SnGeSi$_4$ in Imm2, no. 44, -1.5% equibiaxial strain in (001) | PET-OMat-S (machine-learned potential) (remark: without LO-TO splitting) | top optical phonon: 460 cm-1
ordered Zr$_{0.25}$Ti$_{0.75}$S$_2$ in C222, no. 21, -1.5% equibiaxial strain in (001) | MACE-MPA-0 (machine-learned potential) | volume: 20.7 Å³/atom
BiInGa$_2$O$_6$ in R$\bar{3}$, no. 148, R$\bar{3}$ ordering, 100% unlike pairs | HSE06@PBE | computed band gap: 2.76 eV
alpha-LiGaO2 in R-3m, -1.5% uniaxial strain along [0001] | DFT (PBEsol) | mean transverse strain: 0.164 %
Pb$_2$HfZrO$_6$ in P4/mmm, no. 123 | PET-OMat-S (machine-learned potential) | volume: 14.5 Å³/atom
ZrTa2 in I4/mmm, -1.5% uniaxial strain along [001] | DFT (PBEsol) | density of states within about 0.2 eV of the Fermi level: 1.306 states/eV per atom | mean Fermi velocity: 3.629 10⁵ m/s | energy relative to the unstrained cell: 1.896 meV/atom | uniaxial stress, positive in tension: -2.070 GPa
Cu2InGaO4 in P-3m1 | DFT (PBEsol) | shear modulus (Hill average): 43.62 GPa | Young's modulus (Hill average): 119.0 GPa | elastic constant C11: 188.2 GPa | elastic constant C12: 86.27 GPa | elastic constant C13: 110.8 GPa
TiAl$_2$ in Fm$\bar{3}$m, no. 225 | DFT (r2SCAN) | lowest optical phonon at the zone centre (negative if imaginary): 238.8 cm⁻¹